| Formula | Symmetry | Method | EFG Vzz (Au) [×10²¹ V/m²] | EFG asymmetry parameter η at the Au site |
|---|---|---|---|---|
| Zn2AuSrSi | Imm2 | DFT (r2SCAN) | 14.3 | 0.96 |